First-principles data

r²SCAN predicts that ZrAs in Fm-3m has a bulk modulus K of 126 GPa.
r2SCAN+U gives tetragonal copper iron chromium oxide CuFeCrO4 in P4_122 a bulk modulus K of 177 GPa.
r²SCAN gives orthorhombic barium cobalt arsenide BaCoAs2 in Fmm2 a modulus of the cobalt nuclear quadrupole coupling e²Qq/h of 32.1 MHz and a max. NQR freq. (Co) of 6.67 MHz.
r²SCAN gives Hf4PdCu in Cmmm a nearest-neighbour Hf–Cu distance of 2.86 Å and a nearest-neighbour Hf–Pd distance of 2.86 Å.